Simulation summary

| Formula | Symmetry | System | Method | Result | lab value |
|---|---|---|---|---|---|
| Cu2AgPt | R-3m | - | GGA-PBEsol | density ρ 12.99 g/cm3; mean NN distance 2.647 angstrom; length of lattice vector a 2.717 angstrom; lattice parameter c 25.79 angstrom; mean bond length between the Pt site and its 12 nearest neighbours 2.676 angstrom | - |
| Ge5Sn7 | P3m1 | - | GGA-PBE | density ρ 5.290 g/cm3; mean NN distance 2.677 angstrom; length of lattice vector a 4.437 angstrom; lattice parameter c 21.98 angstrom; mean bond length between the Sn site and its 4 nearest neighbours 2.781 angstrom | - |
| GaIn2AsSb2 | C2/m | C2 configuration, 50% heteroatomic pairs | GGA-PBEsol | density ρ 7.004 g/cm3; mean NN distance 2.791 angstrom; length of lattice vector a 7.022 angstrom; cell parameter along the b axis 12.19 angstrom; lattice parameter c 7.218 angstrom; angle β between the conventional lattice vectors a and c 108.5 degrees | - |
| Ge2BiSb3Se8 | C222 | - | GGA-PBE | density ρ 5.926 g/cm3; mean NN distance 2.853 angstrom; length of lattice vector a 8.159 angstrom; cell parameter along the b axis 11.38 angstrom; lattice parameter c 8.159 angstrom; average distance from the Se site to its first coordination shell 2.878 angstrom | - |
| SnMgLi2 | P4/mmm | - | GGA-PBE | density ρ 3.356 g/cm3; mean NN distance 2.945 angstrom; length of lattice vector a 4.576 angstrom; lattice parameter c 3.708 angstrom; mean bond length between the Sn site and its 12 nearest neighbours 3.042 angstrom | - |
| SnPb2Se3 | Immm | - | GGA-PBEsol | density ρ 7.702 g/cm3; mean NN distance 3.002 angstrom; length of lattice vector a 4.274 angstrom; cell parameter along the b axis 6.051 angstrom; lattice parameter c 12.84 angstrom; mean bond length between the Se site and its 6 nearest neighbours 3.025 angstrom | - |
| GePSe3 | C2/m | - | rev-vdW-DF2 | density ρ 4.439 g/cm3; mean NN distance 2.352 angstrom; length of lattice vector a 6.593 angstrom; cell parameter along the b axis 11.46 angstrom; lattice parameter c 7.064 angstrom; angle β between the conventional lattice vectors a and c 107.2 degrees | GePSe3 (amorphous): density 3.9 g/cm³ (glass) |
| Ni2CdSiO6 | P-3m1 | - | GGA-PBEsol | density ρ 5.825 g/cm3; mean NN distance 1.883 angstrom; length of lattice vector a 3.295 angstrom; lattice parameter c 10.73 angstrom; mean bond length between the Ni site and its 5 nearest neighbours 1.878 angstrom | - |